Calculated properties

At the r²SCAN+rVV10 level, monoclinic Ag2InSnCl8 (P2/m) shows an In–Cl nearest-neighbor distance of 2.48 angstrom, a Sn–Cl nearest-neighbor distance of 2.56 angstrom and an Ag–Cl nearest-neighbor distance of 2.63 angstrom.
At the r²SCAN level, cubic MgNbRuRh (F-43m) shows a Mg–Rh nearest-neighbor distance of 2.70 angstrom, a Mg–Ru nearest-neighbor distance of 2.70 angstrom and a Nb–Ru nearest-neighbor distance of 2.70 angstrom.
According to r²SCAN+rVV10, orthorhombic silver(I) tricyanomethanide (AgC4N3) (Ima2) has a C–N nearest-neighbor distance of 1.16 angstrom, a smallest carbon–carbon separation d_min of 1.39 angstrom and an Ag–N nearest-neighbor distance of 2.12 angstrom.
According to r²SCAN+rVV10, triclinic C10H10Cl2N2O (P-1) has a H–N nearest-neighbor distance of 1.03 angstrom, a C–H nearest-neighbor distance of 1.08 angstrom, a C–O nearest-neighbor distance of 1.23 angstrom, a C–N nearest-neighbor distance of 1.29 angstrom, a smallest carbon–carbon separation d_min of 1.39 angstrom and a C–Cl nearest-neighbor distance of 1.74 angstrom.